Computed values

Crystal & Space group & Functional & Result \\
\hline
Ta2NbSe4S2 & P3m1 & r2SCAN+rVV10 & Drude plasma energy ħΩ_p 1.91 eV; root-mean-square Fermi velocity 2.47 ×10⁵ m/s; ρ0 × λ 38.4 ×10⁻¹⁶ Ω m²; ħω_p,min 1.23 eV; ħω_p (max) 2.17 eV; figure of merit ρλ along the optimal transport axis 29.9 ×10⁻¹⁶ Ω m² \\
In3Ir2Sr2 & C2/m, #12 & DFT (r2SCAN) & formation enthalpy -0.48 eV per atom \\